According to GGA-PBEsol, the band of the bend of OH bonded to Ga and In (the highest in wavenumber of 3 such; one mode per cell) at the reacting site before the step O-H* + O-AlMe2* → (O)2AlMe* + CH4 (earlier: AlMe3 monomer binds at O-H and loses Me as CH4) on InGaZnO4 (amorphous, surface OH: 6.9 nm⁻²) (supercell cross-section 1.2 nm²) (remark: not checked against measurements; one small patch, and a learned potential made the glass; rough, from few k-points) has an integrated IR absorption intensity per cell, summed over both in-plane polarisations of 55 km/mol.